Simulation summary

gaseous HfF4(SMe2)⁺, doublet, in loosely held pieces, cation of: (dimethyl sulfide)tetrafluorohafnium by ωB97X-D3(BJ) -> E_ZPE 2.285 eV
gaseous SiF3Br⁻, doublet, anion of: bromotrifluorosilane by ωB97X-D3(BJ) -> E_ZPE 0.235 eV, minimum harmonic frequency ω_min 126 cm⁻¹, highest vibrational frequency in the harmonic approximation 831 cm⁻¹
gaseous MoOF⁻, triplet, anion of: fluorooxomolybdenum by ωB97X-D3(BJ) -> E_ZPE 0.106 eV
gaseous GeFCl2⁺, singlet, cation of: dichlorofluorogermyl radical by ωB97X-D3(BJ) -> E_ZPE 0.151 eV
gaseous SnF4(OH2)⁺, doublet, in loosely held pieces, cation of: aquatetrafluorotin by ωB97X-D3(BJ) (remark: DFT may falsely share the charge between the ion's pieces) -> E_ZPE 0.743 eV, minimum harmonic frequency ω_min 27 cm⁻¹, highest vibrational frequency in the harmonic approximation 3577 cm⁻¹
gaseous Ti(OtBu)3, name: tris(tert-butoxo)titanium by ωB97X-D3(BJ) -> E_ZPE 10.307 eV
gaseous Sb(CF3)Cl2, name: dichloro(trifluoromethyl)antimony by ωB97X-D3(BJ) -> E_ZPE 0.442 eV, minimum harmonic frequency ω_min 34 cm⁻¹, highest vibrational frequency in the harmonic approximation 1203 cm⁻¹
gaseous TiF4(OMe2)⁺, doublet, in loosely held pieces, cation of: (dimethyl ether)tetrafluorotitanium by ωB97X-D3(BJ) -> E_ZPE 2.371 eV
gaseous SrF, name: strontium monofluoride by ωB97X-D3(BJ) -> E_ZPE 0.030 eV, harmonic frequency ωe 491 cm⁻¹
gaseous SnMe3(NMe2)⁻, doublet, anion of: (dimethylamido)trimethyltin by ωB97X-D3(BJ) (remark: the ion is at best metastable) -> E_ZPE 5.055 eV
gaseous RuI(CO)4⁻, singlet, anion of: tetracarbonyliodoruthenium by ωB97X-D3(BJ) -> E_ZPE 0.921 eV
gaseous RuO2F⁻, singlet, anion of: fluorodioxoruthenium by ωB97X-D3(BJ) -> E_ZPE 0.188 eV